DFT results

CaCu5-type LaCu$_5$ by r²SCAN => unit cell dimension a 5.145 Å, cell parameter along the c axis 4.076 Å, density 8.115 g cm⁻³, mean nearest-neighbour distance 2.596 Å, average bond length from Cu to its 6 closest atoms 2.532 Å; vs experiment: a = 5.169 Å (CaCu5 type)